Simulation summary

* single F-for-O substitution in a low-density model of amorphous InGaZnO4 at 4.75 g/cm³, charge -1, as a fluoride ion, with two electrons trapped near it, with F bonded to Ga at 1.89 Å, Zn at 2.44 Å, In at 2.60 Å: r2SCAN (remark: a learned potential made the glass; in a larger cell the conduction band may take its electrons) highest harmonic wavenumber of the defect's atoms, with the host held 406 cm-1, Bader charge of that F -0.81 e